Computed values

| crystal | symmetry | method | result |
|---|---|---|---|
| cubic Rb2InPuO6 | Fm-3m, no. 225 | r²SCAN | energy of formation -2.15 eV/atom |
| tetragonal LiIn3As2Se2 | P-4m2, no. 115 | r2SCAN+rVV10 | energy of formation -0.69 eV/atom |
| tetragonal Ra3OsO7 | P4/mbm, no. 127 | r²SCAN | mean electron mass 1.80 m_e |
| tetragonal Ta5Cr4Mn | P4/mmm, no. 123 | r²SCAN | mean Bader charge (Ta) 0.39 e; mean Bader charge (Cr) -0.30 e; mean Bader charge (Mn) -0.75 e |